DFT results

DFT (r2SCAN) run on InPd2Sr2 (space group C2/c, No. 15) finished: absorptive part of the interband relative permittivity at 3 eV = 6.3, absorptive part of the interband relative permittivity at 5 eV = 3.9